First-principles data

Compound	Space group	Functional	Density of states within about 0.2 eV of the Fermi energy [states/eV per atom]
WGeSi	P4/mmm, no. 123	HISS+SOC	0.069
intermetallic V6CuPd	Pm-3, no. 200	r2SCAN	1.352